First-principles data

(001) SrZrO3/BaZrO3 perovskite SL, 1/1 periodicity in cation planes, stress-free P21/m structure, pseudocubic frame with a ≤ b by LDA (remark: the same calculation in PBEsol on the r2SCAN+rVV10 structure missed its lab check) → optical dielectric constant along the a axis 4.79, bb component of the electronic dielectric tensor 4.82, optical-frequency dielectric constant for E ∥ c 4.81
zinc-blende GaSb [F-43m], O on Sb's site, net spin 1 μB at charge 0 and 0 μB at charge -1, in a metastable form at charge -1 by HISS (remark: one charge is never the lowest (negative U); from an extrapolated curve; such barriers missed their lab check, and real ones can be far lower) → classical h⁺ capture barrier (CCD curve crossing, q_initial = -1) 0.08 eV
monoclinic hafnium(IV) oxide [P2_1/c], complex of substitutional Sr on the Hf site and substitutional N on the O site, charge +2, spin 1/2, on the O site with 3 Hf at a mean 2.08 Å, about C1 symmetry, nucleus: O with 1 N at 1.38 Å and 3 Hf at 2.24 to 2.37 Å, 1.38 Å from the atom with the most spin by PBEsol on HSE06 geometries → isotropic part of the ¹⁷O hyperfine tensor -6.57 MHz, anisotropic part b of the ¹⁷O hyperfine interaction (A∥ = a_iso + 2b) -20.9 MHz, quadrupolar coupling constant χ of oxygen-17 -10.9 MHz, spin-up minus spin-down electron count in the atom's Voronoi cell 0.117 electrons
clean low-quartz SiO2(0001) terminated by siloxane bridges, band of the N-C stretch of CH2 bonded to C and N (mixed with the Si-N stretch of N bonded to two C and two Si; the 2nd highest in wavenumber of 3 such; one mode per cell) at the reacting site after the step Hf(NEtMe)4 → Hf(NEtMe)3* + NEtMe*, 1.4 nm² surface cell by r2SCAN+rVV10 (remark: not checked against measurements; the product may have lower forms; less sure, as it couples to atoms that were held) → infrared band strength per cell for out-of-plane polarisation 57 km/mol
GaN(0001) with three Cl for every four top Ga atoms, one impact of a neutral 15 eV Ar atom, normal impact, aimed 0.1 Å from the top Ga atom, perpendicular distances of the path 1.78 Å to Cl 1.8 Å above the top and 1.85 Å to Cl 1.8 Å above the top, slab temperature 0 K, at the largest force on the projectile by RPBE on r2SCAN geometries (remark: not checked against measurements; one trajectory, not a mean) → potential energy change ΔE_pot from the resting slab and far-off projectile 6.16 eV
first-order saddle point on the gas-phase protolysis pathway from GeCl4 + (CH3)2NNH2 to GeCl3NHN(CH3)2 + HCl, on the singlet potential energy surface by ωB97X-D3(BJ) → r(H–Cl) for the bond being formed 1.74 Å, MBO of the forming H–Cl bond 0.41
individual Na adatom on the (2×1) reconstruction of Ge(100) with all dimer atoms singly H-terminated by transition-state theory on HSE06//r2SCAN+rVV10 with r2SCAN+rVV10's prefactor (remark: the same calculation in r2SCAN+rVV10 missed its lab check on barriers; it lies within the top layers, so is no ordinary adatom; may depend on the cell and k-mesh; only a scale, as the barrier is under 3 kT) → jump rate per path along the easiest diffusion direction at 25 °C 1e+12 s⁻¹, jump rate per path along the easiest diffusion direction at 100 °C 1.2e+12 s⁻¹, jump rate per path along the easiest diffusion direction at 250 °C 1.4e+12 s⁻¹, jump rate per path along the easiest diffusion direction at 400 °C 1.6e+12 s⁻¹
monoclinic HfO2(001) on amorphous SiO2, O atom (bonded to 1 Si at 1.61 Å and 1 Hf at 2.00 Å with an angle of 130°; 4.9 Å from the defect's centre; 0.8 Å into the amorphous SiO2 from the interface) at an O vacancy with added 2 H (charge +2; 0.1 Å into the monoclinic HfO2 from the interface) in a stack by PBEsol ΔSCF on HSE06 geometries (remark: atoms' shifts narrowly missed their lab check; one small model of the interface) → ΔBE (O 1s, same atom, with defect minus without) 0.44 eV, O 1s ΔBE, initial-state part (with defect minus without, same atom) 0.53 eV, final-state term of ΔEB(O 1s) relative to the same atom in the defect-free model -0.09 eV
fluorinated wurtzite ZnO(10-10), with 11.9 F per nm², ligand transfer F* + CH3COCl → Cl* + CH3COF, which hands Cl to a top Zn atom (originally bonded to 4 F and 1 O), 1.34 nm² cell by rev-vdW-DF2//r2SCAN+rVV10 (remark: not checked against measurements; the surface is metastable, as it has a lower form) → reaction energy from the separated reactants to the separated products -0.64 eV, E(adsorbed products) − E(separated reactants) -0.87 eV, desorption energy of the product molecule 0.24 eV
bare (0001)-oriented cobalt surface, ordered monolayer of the carboxylic acid C7HF5O2 (R-COOH → RCOO* + ½ H2, R = pentafluorophenyl), surface density 2.72 molecules per nm², 1 in each cell by BEEF-vdW on rev-vdW-DF2 geometries (remark: not checked against measurements) → monolayer formation energy per molecule from the uncoated substrate and the vapor (negative values favorable) -1.02 eV, substrate workfunction (WF) before SAM deposition 5.14 eV
rhombohedral LaAlO3 [R-3c], Ni on Al's site, net spin 0 μB at charge +1 and 1 μB at charge 0 by r2SCAN (remark: from an extrapolated curve; such barriers missed their lab check, and real ones can be far lower) → height of the crossing point above the initial-state minimum in the configuration coordinate diagram, electron capture at q = +1 1.43 eV
polar o-HfO2 with 6.25% of the cations replaced by La and 1.56% of the O sites left vacant as compensation, (001) film, +2% biaxial strain, Hf30La2O63 SQS cell, homogeneous polarization switching via Pbcm with O crossing the cation planes by r2SCAN (remark: not checked against measurements) → ferroelectric switching barrier 179.0 meV per formula unit, ΔE(reversed − initial), same dopant site occupancy 8.1 meV per formula unit, spontaneous polarization Ps (half the switched charge along c) 72.0 μC/cm2
cubic wolfram (W) [Im-3m], random substitution of tungsten by ruthenium, concentration of 12.0 per 100 host sites by PBEsol → root-mean-square displacement of atoms from their ideal lattice positions 0.05 Å, largest eigenvalue of the strain tensor relative to the volume-matched perfect crystal, in any cell, accurate to within 2 points 0.1 %
pristine (-111) facet of m-ZrO2, Al atom (bonded to 2 C and Cl, and to O of the surface) of intact adsorbed AlMe2Cl, 0.75 nm⁻² coverage by r2SCAN ΔSCF on r2SCAN+rVV10 geometries (remark: its lab check passed, but had no case like this; its calibration, in a metal, may not carry over) → Al 2p3/2 core-level binding energy (CLBE, from the surface's pre-adsorption vacuum level, aligned to one measured peak) 78.23 eV
Si0.5Ge0.5(100) (2×1) reconstruction with one Cl on each atom of the dimers, etch step (*Ge)(*Si)(*SiCl)GeCl + Cl(g) → (*Ge)(*SiCl)GeCl2 + *Si• (Cl• breaking the Ge-Si back bond, from the Ge side), at a site where one Ge atom starts bonded to Cl at 2.16, Si at 2.41, Si at 2.47, Ge at 2.44 Å, 1.22 nm² cell by rev-vdW-DF2//r2SCAN+rVV10 (remark: not checked against measurements; one random arrangement of the alloy; without the halogen atom's spin-orbit coupling) → E_ads of the reactant prior to reaction (more negative = stronger binding) -0.42 eV
inward diffusion of H at hexagonal MoSi2(10-11) terminated by Si, initial state: most stable subsurface site down to 2.15 Å, final state: most stable site 2.15–4.3 Å deep, moving atom: the most weakly adsorbed of 7 H per cell (9.8 nm⁻²), others remain adsorbed by r2SCAN+rVV10 on rescaled rev-vdW-DF2 geometries (remark: not checked against measurements) → overall barrier height excluding zero-point energy 0.56 eV
hexagonal niobium diboride (NbB2) [P6/mmm], substitutional Ta on the Nb site by r2SCAN (remark: not checked against measurements; the ideal crystal is unstable in this method) → defect formation energy of dissolved Ta, chemical potentials fixed by bulk Ta and bulk Nb 0.19 eV
clean GaAs(110), N atom (bonded to 2 C and Ti, and to Ga of the surface; one of 2 alike) of intact adsorbed Ti(NMe2)4, 0.74 nm⁻² coverage by r2SCAN+rVV10 → N–C bond length 1.47 Å, N–Ti bond length 2.14 Å, N–Ga bond length to the surface 2.08 Å, height h above the top non-H atom of the adsorbate-free slab 1.7 Å
TS1 for Sc-O bond breaking between ScCl2(H2O) and OSc(OH)2(H2O) in a Sc2O3 cluster model, by aqueous H2O2 with its O-O bond kept, 3 further explicit waters, etchant at 1 mol/L, a path on which the metal first binds the new group; at this point: Sc-O forms by ωB97M-V/SMD//B3LYP-D4 → bond order (Wiberg) of the Sc–O linkage to the departing fragment 0.40, partial charge on the central Sc from IAO population analysis 1.16 e, IAO partial charge of the leaving oxygen atom -0.82 e, WBI of the forming Sc–O bond 0.11
decomposition of surface-bound RhCl(CO)2 to surface-bound Rh(CO)2 and Cl on Rh(211) with 3.7 coadsorbed Si atoms per nm², supercell area of 1.07 nm² by optB88-vdW//rev-vdW-DF2 (remark: the same calculation in rev-vdW-DF2 missed its lab check on clean surfaces' barriers; no saddle, as the path falls straight to the products) → apparent barrier along the proposed path, referenced to the gas-phase reactant -4.35 eV
aqueous [Mg(C6H6O7)(H2O)3], octahedral, singlet, ligand bound by 1 alcohol OH and 2 carboxyl O, protonated at carboxyl O and coordinated alcohol O; ligand, in any protonation state: citrate by ωB97M-V/SMD//B3LYP-D4 with 12 explicit outer waters → total intrinsic atomic orbital (IAO) charge on the outer waters 0.10 e
4H-SiC [P63mc], P on C's site next to Sc on Si's site, on the quasi-cubic site of C and the quasi-cubic site of Si, net spin 1 μB at charge +1 and 0 μB at charge 0 by r2SCAN (remark: this method missed its lab check) → charge-state transition level (+1/0) referenced to the VBM 0.06 eV, charge-state transition level (+1/0) under the CBM 2.54 eV
CH3* on C6H6-precovered Mo(321), 1.2 C6H6 nm⁻², supercell area of 1.67 nm² by optB88-vdW//rev-vdW-DF2 (remark: the same calculation in rev-vdW-DF2 missed its lab check on clean surfaces) → adsorption energy E_ads (negative = bound) -2.73 eV
reaction Ir(cod)(Cp)* → Ir(cyclo[CCHCHCHCH])(cod)* + H* on Ir(111) precovered with 5.6 CO per nm², 1.61 nm² cell, cod: 1,5-cyclooctadiene by rev-vdW-DF2 (remark: the barrier may be too low, as DFT didn't follow the whole path) → breaking C-H bond distance at the TS 1.36 Å, modulus of the imaginary harmonic frequency of the transition structure on a rigid slab 301 cm⁻¹, q_Bader(ads) at the TS 0.47 e, ZPE(TS) − ZPE(reactant state) -0.08 eV